Calculated properties

* GaAl3N4 in P3m1, In substituting for Ga (In_{Ga}), substituted fraction x = 1/4: DFT (PBEsol) substitution energy 1.9 eV